DFT results

InAl2BP4 (Imm2); N12 (remark: doubtful: it includes the strain energy of another functional's geometry); formation energy per atom 0.13 eV atom⁻¹
rhombohedral WTa3S6 (R3), +2.4% uniaxial strain along [11-20], other dimensions held; PET-MAD-S 1.6 (machine-learned potential); E_strain 5.051 meV per atom; σ (uniaxial, tension positive) 3.558 GPa